Simulation summary

## gaseous SiF3I⁺, doublet, cation of: trifluoroiodosilane
ωB97X-D3(BJ) results
Hirshfeld charge on Si: 0.70 e
net charge on each F atom from Hirshfeld population analysis: -0.12 e
Hirshfeld charge on I: 0.66 e
Hirshfeld spin population ρ<sub>spin</sub>(Si): 0.03
unpaired spin population on each fluorine from Hirshfeld analysis: 0.00
Hirshfeld spin population ρ<sub>spin</sub>(I): 0.96

## gaseous SiFClI2⁻, doublet, anion of: chlorofluorodiiodosilane
ωB97X-D3(BJ) results
Hirshfeld charge on Si: 0.16 e
Hirshfeld charge on F: -0.24 e
Hirshfeld charge on Cl: -0.23 e
net charge on each I atom from Hirshfeld population analysis: -0.35 e
Hirshfeld spin population ρ<sub>spin</sub>(Si): 0.40
Hirshfeld spin population ρ<sub>spin</sub>(F): 0.01

## gaseous Si(iBu)F3, name: trifluoro(isobutyl)silane
ωB97X-D3(BJ) results
Hirshfeld charge on Si: 0.57 e
Hirshfeld charge on the isobutyl ligand: 0.01 e
net charge on each F atom from Hirshfeld population analysis: -0.20 e

## gaseous SiF2(NiPr2), name: (diisopropylamido)difluorosilicon
ωB97X-D3(BJ) results
Hirshfeld charge on Si: 0.40 e
net charge on each F atom from Hirshfeld population analysis: -0.20 e
Hirshfeld charge on the diisopropylamido ligand: 0.00 e
Hirshfeld spin population ρ<sub>spin</sub>(Si): 0.70
unpaired spin population on each fluorine from Hirshfeld analysis: 0.07
Hirshfeld spin population on the diisopropylamido ligand: 0.17

## gaseous Si(NH2)(NMe2), name: amido(dimethylamido)silicon
ωB97X-D3(BJ) results
Hirshfeld charge on Si: 0.17 e
Hirshfeld partial charge on the amido ligand: -0.10 e
Hirshfeld charge on the NMe2 ligand: -0.07 e

## gaseous SiH2Cl, name: chlorosilyl radical
ωB97X-D3(BJ) results
Hirshfeld charge on Si: 0.25 e
net charge on each H atom from Hirshfeld population analysis: -0.06 e
Hirshfeld charge on Cl: -0.13 e
Hirshfeld spin population ρ<sub>spin</sub>(Si): 0.78
unpaired spin population on each hydrogen from Hirshfeld analysis: 0.06
Hirshfeld spin population ρ<sub>spin</sub>(Cl): 0.11

## gaseous SiCl3(NCO), name: trichloro(isocyanato)silane
ωB97X-D3(BJ) results
Hirshfeld charge on Si: 0.42 e
net charge on each Cl atom from Hirshfeld population analysis: -0.09 e
Hirshfeld charge on the isocyanato ligand: -0.16 e

## gaseous Si(nBu)Cl3⁺, doublet, cation of: butyltrichlorosilane
ωB97X-D3(BJ) results
Hirshfeld charge on Si: 0.42 e
Hirshfeld charge on the butyl ligand: 0.51 e
lowest Hirshfeld partial charge on any Cl atom: 0.02 e
highest Hirshfeld charge on any Cl atom: 0.03 e
Hirshfeld spin population ρ<sub>spin</sub>(Si): 0.14
Hirshfeld spin population on the butyl ligand: 0.69

## gaseous SiPhCl3, name: trichloro(phenyl)silane
ωB97X-D3(BJ) results
Hirshfeld charge on Si: 0.36 e
Hirshfeld charge on the phenyl ligand: -0.04 e
net charge on each Cl atom from Hirshfeld population analysis: -0.11 e

## gaseous SiCl2(OMe2)⁺, doublet, cation of: dichloro(dimethyl ether)silicon
ωB97X-D3(BJ) results
Hirshfeld charge on Si: 0.45 e
net charge on each Cl atom from Hirshfeld population analysis: 0.02 e
Hirshfeld charge on the dimethyl ether ligand: 0.53 e
Hirshfeld spin population ρ<sub>spin</sub>(Si): 0.68
unpaired spin population on each chlorine from Hirshfeld analysis: 0.12
Hirshfeld spin population on the dimethyl ether ligand: 0.09

## gaseous SiCl(NMe2)⁻, doublet, anion of: chloro(dimethylamido)silicon
ωB97X-D3(BJ) results
Hirshfeld charge on Si: -0.23 e
Hirshfeld charge on Cl: -0.40 e
Hirshfeld charge on the NMe2 ligand: -0.38 e
Hirshfeld spin population ρ<sub>spin</sub>(Si): 0.79
Hirshfeld spin population ρ<sub>spin</sub>(Cl): 0.07
integrated spin density on the dimethylamido moiety (Hirshfeld partitioning): 0.14

## gaseous SiMe2(OiPr), name: isopropoxodimethylsilicon
ωB97X-D3(BJ) results
Hirshfeld charge on Si: 0.30 e
min. Hirshfeld charge per Me ligand: -0.09 e
maximum Hirshfeld charge on a single methyl ligand: -0.07 e
isopropoxide ligand charge (Hirshfeld): -0.14 e
Hirshfeld spin population ρ<sub>spin</sub>(Si): 0.71
minimum Hirshfeld spin population on a single methyl ligand: 0.08

## gaseous SiF3(SMe)⁻, doublet, in loosely held pieces, anion of: trifluoro(methanethiolato)silane
ωB97X-D3(BJ) results
Hirshfeld charge on Si: 0.37 e
net charge on each F atom from Hirshfeld population analysis: -0.24 e
Hirshfeld spin population ρ<sub>spin</sub>(Si): 0.00
unpaired spin population on each fluorine from Hirshfeld analysis: 0.00

## gaseous SiH(OEt)3⁺, doublet, cation of: triethoxysilane
ωB97X-D3(BJ) results
Hirshfeld charge on Si: 0.56 e
partial charge (Hirshfeld) of the lone H on central Si: -0.04 e
least positive Hirshfeld charge on one ethoxo ligand: 0.00 e
most positive Hirshfeld charge on one ethoxo ligand: 0.47 e
Hirshfeld spin population ρ<sub>spin</sub>(Si): 0.01
integrated spin density on the monoatomic H ligand of the central Si (Hirshfeld partitioning): 0.00

## gaseous SiHEt2⁻, singlet, anion of: diethylhydridosilicon
ωB97X-D3(BJ) results
Hirshfeld charge on Si: -0.24 e
partial charge (Hirshfeld) of the lone H on central Si: -0.16 e
Hirshfeld partial charge of each Et group: -0.30 e

## gaseous SiEt⁺, singlet, cation of: ethylsilicon
ωB97X-D3(BJ) results
Hirshfeld charge on Si: 0.72 e
Hirshfeld partial charge on the ethyl (Et) ligand: 0.28 e

## gaseous SiMe(OMe)2, name: dimethoxo(methyl)silicon
ωB97X-D3(BJ) results
Hirshfeld charge on Si: 0.36 e
Hirshfeld (stockholder) charge of the coordinated methyl group: -0.05 e
Hirshfeld partial charge of each methoxide ligand: -0.15 e
Hirshfeld spin population ρ<sub>spin</sub>(Si): 0.70
Hirshfeld spin on the Me ligand: 0.10
Hirshfeld α − β electron population on each methoxo ligand: 0.1

## gaseous SiH(NMe2)2⁺, singlet, cation of: bis(dimethylamido)hydridosilicon
ωB97X-D3(BJ) results
Hirshfeld charge on Si: 0.63 e
partial charge (Hirshfeld) of the lone H on central Si: 0.00 e
Hirshfeld fragment charge of each dimethylamide ligand: 0.18 e

## gaseous SiCpF2, name: (cyclopentadienyl)difluorosilicon
ωB97X-D3(BJ) results
Hirshfeld charge on Si: 0.43 e
Hirshfeld charge on the Cp ligand: -0.03 e
net charge on each F atom from Hirshfeld population analysis: -0.20 e
Hirshfeld spin population ρ<sub>spin</sub>(Si): 0.74
total Hirshfeld spin population of the C5H5 fragment: 0.14
unpaired spin population on each fluorine from Hirshfeld analysis: 0.06

## gaseous SiHFClBr⁺, doublet, cation of: bromochlorofluorosilane
ωB97X-D3(BJ) results
Hirshfeld charge on Si: 0.57 e
Hirshfeld charge on H: 0.02 e
Hirshfeld charge on F: -0.12 e
Hirshfeld charge on Cl: 0.15 e
Hirshfeld charge on Br: 0.39 e
Hirshfeld spin population ρ<sub>spin</sub>(Si): 0.01

## gaseous SiF3(OH)⁻, doublet, anion of: trifluoro(hydroxy)silane
ωB97X-D3(BJ) results
remark: the ion is at best metastable
Hirshfeld charge on Si: 0.18 e
lowest Hirshfeld partial charge on any F atom: -0.33 e
highest Hirshfeld charge on any F atom: -0.29 e
Hirshfeld partial charge of the OH fragment: -0.26 e
Hirshfeld spin population ρ<sub>spin</sub>(Si): 0.71
lowest integrated spin density on a single F atom (Hirshfeld partitioning): 0.03

## gaseous Si(NH2)(NMe2)3⁺, doublet, cation of: aminotris(dimethylamino)silane
ωB97X-D3(BJ) results
Hirshfeld charge on Si: 0.51 e
Hirshfeld partial charge on the amido ligand: -0.03 e
lowest Hirshfeld charge on a single dimethylamido ligand: 0.03 e
most positive Hirshfeld partial charge on a single N(CH3)2 ligand: 0.25 e
Hirshfeld spin population ρ<sub>spin</sub>(Si): 0.01
Hirshfeld ρ<sub>spin</sub>(NH2): 0.00

## gaseous SiMeCl3⁻, doublet, anion of: trichloro(methyl)silane
ωB97X-D3(BJ) results
Hirshfeld charge on Si: 0.15 e
Hirshfeld (stockholder) charge of the coordinated methyl group: -0.19 e
lowest Hirshfeld partial charge on any Cl atom: -0.36 e
highest Hirshfeld charge on any Cl atom: -0.24 e
Hirshfeld spin population ρ<sub>spin</sub>(Si): 0.55
Hirshfeld spin on the Me ligand: 0.04

## gaseous SiH3(vinyl), name: vinylsilane
ωB97X-D3(BJ) results
Hirshfeld charge on Si: 0.31 e
Hirshfeld atomic charge of each terminal H bound to the Si centre: -0.07 e
Hirshfeld charge of the vinyl ligand: -0.10 e

## gaseous SiH3(iPr), name: isopropylsilane
ωB97X-D3(BJ) results
Hirshfeld charge on Si: 0.29 e
Hirshfeld atomic charge of each terminal H bound to the Si centre: -0.08 e
Hirshfeld (stockholder) charge of the propan-2-yl group: -0.05 e

## gaseous SiCpH2⁺, singlet, cation of: (cyclopentadienyl)dihydridosilicon
ωB97X-D3(BJ) results
Hirshfeld charge on Si: 0.55 e
Hirshfeld charge on the Cp ligand: 0.48 e
Hirshfeld atomic charge of each terminal H bound to the Si centre: -0.01 e

## gaseous SiMeI2⁺, singlet, cation of: diiodo(methyl)silicon
ωB97X-D3(BJ) results
Hirshfeld charge on Si: 0.45 e
Hirshfeld (stockholder) charge of the coordinated methyl group: 0.11 e
net charge on each I atom from Hirshfeld population analysis: 0.22 e

## gaseous SiF3(Me-amd), name: (N,N'-dimethylacetamidinato)trifluorosilane
ωB97X-D3(BJ) results
Hirshfeld charge on Si: 0.52 e
lowest Hirshfeld partial charge on any F atom: -0.24 e
highest Hirshfeld charge on any F atom: -0.22 e
Hirshfeld charge on the N,N'-dimethylacetamidinato ligand: 0.15 e

## gaseous SiI, name: iodosilylidyne radical
ωB97X-D3(BJ) results
Hirshfeld charge on Si: 0.09 e
Hirshfeld charge on I: -0.09 e
Hirshfeld spin population ρ<sub>spin</sub>(Si): 0.87
Hirshfeld spin population ρ<sub>spin</sub>(I): 0.13

## gaseous SiClBrI2, name: bromochlorodiiodosilane
ωB97X-D3(BJ) results
Hirshfeld charge on Si: 0.22 e
Hirshfeld charge on Cl: -0.09 e
Hirshfeld charge on Br: -0.07 e
net charge on each I atom from Hirshfeld population analysis: -0.03 e

## gaseous SiMeBr2⁻, singlet, anion of: dibromo(methyl)silicon
ωB97X-D3(BJ) results
Hirshfeld charge on Si: -0.07 e
Hirshfeld (stockholder) charge of the coordinated methyl group: -0.24 e
net charge on each Br atom from Hirshfeld population analysis: -0.34 e

## gaseous SiBr(OMe)⁻, doublet, anion of: bromo(methoxo)silicon
ωB97X-D3(BJ) results
Hirshfeld charge on Si: -0.24 e
Hirshfeld charge on Br: -0.42 e
sum of Hirshfeld atomic charges over the OCH3 ligand: -0.34 e
Hirshfeld spin population ρ<sub>spin</sub>(Si): 0.82
Hirshfeld spin population ρ<sub>spin</sub>(Br): 0.07
Hirshfeld ρ<sub>spin</sub>(OCH₃): 0.11